First-principles data

DFT-PBEsol gives UCuBi$_{2}$ intermetallic (P4/nmm, No. 129) (remark: not the ground state) a volume of 23 Å³/atom.

DFT-r2SCAN predicts that SrReO3 (C2/m) has a shortest distance between two atoms of 1.835 Å.

HISS gives a two-dimensional (2D) nanosheet of Ga$_{3}$SeS$_{2}$ (Cm, No. 8) (1-layer) (remark: doubtful) an ionization energy of 6.8 eV.

DFT-r2SCAN predicts that the La$_{i}$ (q = 0) defect in LaY$_{3}$As$_{4}$ (lanthanum yttrium arsenide) (Cmmm, No. 65) (supercell of 32 atoms) has a density of states within about 0.4 eV of the Fermi level of 0.229 states/eV per atom.

DFT-PBEsol gives EuAuZn2Ge (Fmm2) a net moment of 1.4 μB/atom.

DFT (LDA) gives the H$_{i}$ (q = 0) defect in La$_{3}$CuN$_{3}$ (lanthanum copper nitride) (P4/mmm, No. 123) (28 atoms per supercell, pure elements as reference) (remark: doubtful: it includes the strain energy of another functional's geometry) a defect formation energy of -0.5 eV.

DFT-PBEsol gives Nb$_{2}$GaN (niobium gallium nitride) (P6$_{3}$/mmc, No. 194) a lattice constant a of 3.123 Å and a lattice constant c of 13.20 Å.

r²SCANh predicts that GeSb4STe6 (P-3m1) (remark: doubtful) has a computed widest gap near the Fermi level of 0.474 eV and a computed gap between filled and empty levels of 0.474 eV.

DFT-PBEsol gives the (100) surface of SrIr2Ge2 (I4/mmm) (8.4 Å film) a density of states within about 0.2 eV of the Fermi level of 0.384 states/eV per atom.

DFT-r2SCAN gives the V$_{N}$ (q = 0) defect (next to 1 Ti and 5 Zr) in Zr$_{2}$TiNbN$_{4}$ (zirconium titanium niobium nitride) (P4mm, No. 99) (supercell of 32 atoms) a density of states within about 0.4 eV of the Fermi level of 0.396 states/eV per atom.

PBEsol+U gives the Bi$_{Ta}$ defect in NiTa$_{2}$O$_{6}$ (nickel tantalum oxide) (P4$_{2}$/mnm, No. 136) (1 in every 8 substituted) a net spin moment of the cell of 8 μB and a largest spin moment on one atom of 1.767 μB.

DFT-PBEsol predicts that a (11$\bar{2}$0) slab of TbAl$_{2}$Ge$_{2}$ (terbium aluminum germanide) (P$\bar{3}$m1, No. 164) (thickness t = 8.4 Å) has a density of states within about 0.2 eV of the Fermi level of 1.837 states/eV per atom, a spin polarisation near the Fermi level of -71.56 % and a largest spin moment on one atom of 5.787 μB.